DFT results

The Nb_Sb defect (site 3 of 3) in δ-Sb2Te (1/24 substitution) was studied in r²SCAN+rVV10, where its density of states within about 0.4 eV of the Fermi energy equals 0.309 states/eV per atom. L21 NbRu2Al was studied in rVV10, where its density of states within about 0.4 eV of the Fermi energy equals 0.115 states/eV per atom. Pt substituting for Ag (14-fold site) in Sc4ZrAg3 (space group P4/mmm) (1 in 12) was studied in PBEsol, where its density of states within about 0.4 eV of the Fermi energy equals 1.041 states/eV per atom. The As_Se defect (site 1 of 2) in Ta2WSe2Te4 (space group No. 156) (1/8 substitution) was studied in rVV10 (remark: doubtful: the cells may differ in a second way, such as a distortion that only some of them made, so their differences needn't come from the stated change), where its density of states within about 0.4 eV of the Fermi energy equals 0.638 states/eV per atom. Within BEEF-vdW, Sn substituting for Al (next to 4 Al and 8 Pt) in Pt4CuAl3 (space group C2/m) (1 in 12) is found to have a density of states within about 0.4 eV of the Fermi energy of 0.324 states/eV per atom. Within SCAN, LaYRu2Si2 (space group No. 99) is found to have a density of states within about 0.4 eV of the Fermi energy of 0.594 states/eV per atom. Pd9ZnBi2 (space group No. 123) was studied in PBEsol, where its density of states within about 0.4 eV of the Fermi energy equals 0.485 states/eV per atom, its Hill-averaged shear modulus G_H equals 52.19 GPa, its modulus of elasticity (Hill average) equals 141.6 GPa, its C11 equals 214.7 GPa, its C12 equals 140.5 GPa and its C13 equals 140.4 GPa. Within PBEsol, the Pd_Pt defect (next to 10 Pt and 2 Ru) in RuPt8 (space group No. 139) (1/24 substitution) is found to have a density of states within about 0.4 eV of the Fermi energy of 1.503 states/eV per atom.